Calculated properties

Task: estimate the PBEsol result for SrIn2O4 (strontium indate) (#40) (-0.75% (001) biaxial strain).
Answer: electron effective mass 0.30 m0

Task: estimate the TPSS result for Mg2HfO4 (#12).
Answer: electron effective mass 0.52 m0

Task: estimate the rVV10 result for C7H9NO2S (#1) (external pressure of 1 GPa) (remark: doubtful: the cell isn't fully relaxed).
Answer: electron effective mass 2.02 m0

Task: estimate the PBEsol result for Sr2ZrO2Se2 (#139) (remark: doubtful).
Answer: electron effective mass 0.51 m0

Task: estimate the LDA result for CsRbK4I6 (#12).
Answer: electron effective mass 0.30 m0

Q: What does LDA give for C7H6ClN3O4S2 (P1) (+1% biaxial strain in the (001) plane) (remark: doubtful)?
A: The electron effective mass is 4.95 m0.

Task: estimate the r2SCAN result for Zn2InAl3O8 (#8).
Answer: electron effective mass 0.32 m0

Q: What does r2SCAN give for Al6NAs5 (#146)?
A: The electron effective mass is 0.16 m0.

Q: What does LDA give for PdTe2Br6 (P-1)?
A: The electron effective mass is 0.71 m0.

Task: estimate the SCAN result for CsClF2 (#166).
Answer: electron effective mass 1.61 m0

Task: estimate the rVV10 result for HfTeHI (R3m) (+4.5% shear strain between [1-100] and [0001]) (remark: doubtful).
Answer: electron effective mass 0.50 m0

Task: estimate the AK13 result for B-tantala (#15) (uniaxial [100] strain of -4.5%).
Answer: electron effective mass 1.64 m0

Q: What does MN12-L give for Zr2N2BrI (Pmm2)?
A: The electron effective mass is 0.51 m0.

Q: What does PBEsol give for Bi3SbV4O16 (P2) (+1.6% biaxial strain in the (100) plane)?
A: The electron effective mass is 1.42 m0.

Q: What does PBEsol give for PbAs2O6 (#162) (external pressure of 7.5 GPa)?
A: The electron effective mass is 0.37 m0.

Task: estimate the PBEsol result for NaHg2GaS4 (I-42m) (+1.5% biaxial strain in the (001) plane).
Answer: electron effective mass 0.11 m0

Task: estimate the LAK result for Ga2AlPAs2 (P3m1) (at 3 GPa).
Answer: electron effective mass 0.38 m0

Task: estimate the r2SCAN result for As2S2Se (R-3m).
Answer: electron effective mass 0.20 m0

Q: What does PBEsol give for Ti3SnO8 (#3) (+1.5% strain along the [100] axis, no transverse cell relaxation)?
A: The electron effective mass is 1.51 m0.

Q: What does r2SCAN give for BaSnZrTiO6 (#99) (remark: doubtful)?
A: The electron effective mass is 0.88 m0.

Task: estimate the r²SCAN+D3(BJ) result for C6H3Cl3 (#15) (-2.4% (001) biaxial strain).
Answer: electron effective mass 3.44 m0

Task: estimate the r2SCAN result for RbKCuAs (#11).
Answer: electron effective mass 0.42 m0

Task: estimate the rev-vdW-DF2 result for MgSn2Br6 (#12).
Answer: electron effective mass 0.49 m0

Task: estimate the PBEsol result for W2VReS8 (#44).
Answer: electron effective mass 0.71 m0